Computed values

r²SCAN+rVV10 predicts that a 3-atom Ni cluster on W(110) (lowest flat-lying form) has a shortest Ni-Ni distance within the cluster of 2.51 Å, a shortest distance to a surface W atom of 2.37 Å, a net Bader charge on the cluster of -1.12 e, a net Hirshfeld spin moment on the cluster of 0.0 μB and an adhesion energy against the free cluster frozen in this shape (positive if bound) of 11.13 eV.